| Crystal | Symmetry | Functional | Remark | Alloy formation enthalpy from the Amm2 parent compounds Ge2Si5C and Ge2Sn5C [meV atom⁻¹] |
|---|---|---|---|---|
| orthorhombic C1 Ge2 Si1 Sn4 | Amm2, #38 | DFT-PBEsol | doubtful: the cell and its end members may not have kept one structure | 26.75 |